DFT results

ZnN4H8Br2 (C2/m, no. 12) (biaxially strained by -1% in the (001) plane) was studied in LDA (remark: doubtful), where its hole eff. mass (directional harmonic avg.) equals 1.841 mₑ.